DFT results

K3Mn2H2F5(001) slab (space group Immm), against: CdTe / HSE06, as a correction to r2SCAN+rVV10 / ionisation energy by HSE06: 3.73 eV / electron affinity by HSE06: -0.93 eV
Nb11RuSi24 (space group C222) / r2SCAN / shear modulus: 149 GPa / Young's modulus: 352 GPa